compound & case & functional & remark & result \\
\hline
the reaction C2H5* → C2H4* + H* on Al-terminated θ-CuAl2(001) precovered with 4.1 C2H5 per nm² & 1.46 nm² cell & rev-vdW-DF2 & not checked against measurements; the surface itself rearranges & reaction energy (each species adsorbed separately) 0.19 eV \\
pristine W(110) surface & reaction SiHMe3 → SiMe3* + H* (dissociative adsorption), surface cell area 1.13 nm² & r2SCAN+rVV10 & this method missed its lab check on barriers; no saddle was found & activation barrier (from the start of the path) 0.00 eV \\
t-phase HfO₂ (space group P42/nmc) with 6.25 cation% Ti & coherent with the (111) plane of the polar phase at 0% biaxial strain, in its own most stable orientation, one SQS supercell (Hf₃₀Ti₂O₆₄) & HSE06 on r2SCAN+rVV10 geometries & not checked against measurements & computed band gap (counting any defect levels) 5.21 eV \\
amorphous TiO₂ with 4.1 OH/nm² & tetrakis(dimethylamido)titanium adsorbed on a full inhibitor layer of butanethiol (bound by BuSH + OH* → C4H9S* + H2O; 2.7 per nm²), less one molecule per cell,, 10 Pa gas pressure, 1.46 nm² cell & transition-state theory on rev-vdW-DF2//r2SCAN+rVV10 & not checked against measurements; one patch of a glass that a learned potential made; with estimated vibrations & log10 of the equilibrium fractional coverage by the intact molecule, ignoring reactions (250 °C) -4.0 \\